First-principles data

At the B2GP-PLYP-D3(BJ)//ωB97X-D3(BJ) level, the gas-phase dissociative ionization e⁻ + BMe(NMe2)2 → BMe(NMe2)⁺ + NMe2 + 2 e⁻ (remark: not checked against measurements) shows a thermochemical threshold at 0 K of 10.20 eV.
At the r²SCAN-D4//ωB97X-D3(BJ) level, the gas-phase DEA reaction WHCl + e⁻ → WCl + H⁻ (remark: not checked against measurements) shows a thermochemical threshold at 0 K of 2.28 eV.
According to ωB97M-V//ωB97X-D3(BJ), dissociative ionization of gaseous W(CO)₄(N₂) to W(CO)₃(N₂)⁺ + CO + 2e⁻ by electron impact (remark: not checked against measurements; far from the other functionals) has a thermochemical threshold at 0 K of 9.41 eV.
At the PBE0-D3(BJ)//ωB97X-D3(BJ) level, the gas-phase ion-pair formation e⁻ + MoCpH(CO)3 → MoCp(CO)3⁺ + H⁻ + e⁻ (remark: not checked against measurements) shows a thermochemical threshold at 0 K of 9.55 eV.
According to ωB97M-V//ωB97X-D3(BJ), SH⁻ formation from CF₃SH by gas-phase DEA with loss of neutral CF₃ (parent molecule: trifluoromethanethiol) (remark: not checked against measurements) has a thermochemical threshold at 0 K of 1.09 eV.
At the CCSD(T)//ωB97X-D3(BJ) level, the gas-phase dissociative ionization e⁻ + IrMeCl3 → IrMeCl2⁺ + Cl + 2 e⁻ (remark: not checked against measurements; a ground state's spin is unsure) shows a thermochemical threshold at 0 K of 11.67 eV.
According to PBE0-D3(BJ)//ωB97X-D3(BJ), the gas-phase ion-pair formation e⁻ + GeCl3(NHMe) → GeCl3⁻ + NHMe⁺ (rearranged) + e⁻ (remark: not checked against measurements) has a thermochemical threshold at 0 K of 5.51 eV.
At the r²SCAN-D4//ωB97X-D3(BJ) level, the gas-phase dissociative electron attachment e⁻ + SnCl3(OEt) → SnCl2(OEt) + Cl⁻ (remark: not checked against measurements) shows a thermochemical threshold at 0 K of -0.09 eV.
At the r²SCAN-D4//ωB97X-D3(BJ) level, the gas-phase dissociative ionization e⁻ + MgCl(OMe) → MgCl⁺ + OCH3 + 2 e⁻ (remark: not checked against measurements) shows a thermochemical threshold at 0 K of 11.55 eV.
According to PBE0-D3(BJ)//ωB97X-D3(BJ), the gas-phase dissociative ionization e⁻ + RhCp(C2H4)(CO) → RhCp(CO) + C2H4⁺ + 2 e⁻ (remark: not checked against measurements; a ground state's spin is unsure) has a thermochemical threshold at 0 K of 12.28 eV.
According to r²SCAN-D4//ωB97X-D3(BJ), the polar dissociation of an isolated OsI₃ molecule to OsI₂⁺ and I⁻ by electron impact (remark: not checked against measurements) has a thermochemical threshold at 0 K of 7.73 eV.
At the B2GP-PLYP-D3(BJ)//ωB97X-D3(BJ) level, dissociative electron attachment to gas-phase TaHCl yielding TaCl⁻ + H (remark: not checked against measurements; includes a large, rough spin-orbit shift; a ground state's spin is unsure) shows a thermochemical threshold at 0 K of 1.67 eV.
According to B2GP-PLYP-D3(BJ)//ωB97X-D3(BJ), the ZnCl + rearranged NC₄H₈⁺ + 2e⁻ channel in the electron ionization of gas-phase ZnCl(NC₄H₈) (ligand: pyrrolidino) (remark: not checked against measurements) has a thermochemical threshold at 0 K of 8.02 eV.
At the CCSD(T)//ωB97X-D3(BJ) level, the gas-phase dissociative ionization e⁻ + CF3SO3H → CF2SO2OH + F⁺ + 2 e⁻ (parent molecule: trifluoromethanesulfonic acid) (remark: not checked against measurements) shows a thermochemical threshold at 0 K of 22.57 eV.
At the ωB97M-V//ωB97X-D3(BJ) level, the gas-phase dissociative ionization e⁻ + NbF4(NHMe) → NbF3(NHMe)⁺ + F + 2 e⁻ (remark: not checked against measurements) shows a thermochemical threshold at 0 K of 12.52 eV.
At the r²SCAN-D4//ωB97X-D3(BJ) level, the polar dissociation of an isolated GeH₂Cl₂ molecule to GeH₂Cl⁺ and Cl⁻ by electron impact (remark: not checked against measurements) shows a thermochemical threshold at 0 K of 8.56 eV.
According to r²SCAN-D4//ωB97X-D3(BJ), dissociative electron attachment to gas-phase Ni(OH)₂ producing Ni(OH)⁻ and OH (remark: not checked against measurements; a ground state's spin is unsure) has a thermochemical threshold at 0 K of 3.05 eV.
At the r²SCAN-D4//ωB97X-D3(BJ) level, the process SiFClBr₂(g) + e⁻ → SiFBr₂(g) + Cl⁺(g) + 2e⁻ (remark: not checked against measurements) shows a thermochemical threshold at 0 K of 17.58 eV.
At the CCSD(T)//ωB97X-D3(BJ) level, the gas-phase dissociative electron attachment e⁻ + SeCl(NHMe) → SeCl⁻ + NHMe (remark: not checked against measurements) shows a thermochemical threshold at 0 K of 0.08 eV.
At the PBE0-D3(BJ)//ωB97X-D3(BJ) level, the gas-phase dissociative electron attachment e⁻ + Ir(MeCp)(cod) → Ir(cod)⁻ + MeCp (cod: 1,5-cyclooctadiene) (remark: not checked against measurements) shows a thermochemical threshold at 0 K of 4.49 eV.
According to CCSD(T)//ωB97X-D3(BJ), the gas-phase dissociative ionization e⁻ + InMe2(NH3) → InMe(NH3)⁺ + CH3 + 2 e⁻ (remark: not checked against measurements) has a thermochemical threshold at 0 K of 7.87 eV.
According to r²SCAN-D4//ωB97X-D3(BJ), the gas-phase dissociative electron attachment e⁻ + In(allyl)Me2 → In(allyl)Me⁻ + CH3 (remark: not checked against measurements; a structure keeps a stray imaginary mode) has a thermochemical threshold at 0 K of 0.76 eV.
According to B2GP-PLYP-D3(BJ)//ωB97X-D3(BJ), the gas-phase DEA reaction C₂H₅I + e⁻ → C₂H₅ + I⁻ (parent molecule: iodoethane) (remark: not checked against measurements) has a thermochemical threshold at 0 K of -0.63 eV.
At the PBE0-D3(BJ)//ωB97X-D3(BJ) level, the gas-phase ion-pair formation e⁻ + As(OMe) → As⁻ + OCH3⁺ (rearranged) + e⁻ (remark: not checked against measurements) shows a thermochemical threshold at 0 K of 9.20 eV.